Computed values

* Br6 Na2 Rb1 Sb1 [#146]: r2SCAN+rVV10 mean electron effective mass 6.20 m_e
* C₁₂H₈CoN₄ [#15]: r2SCAN+rVV10 mean electron effective mass 20.00 m_e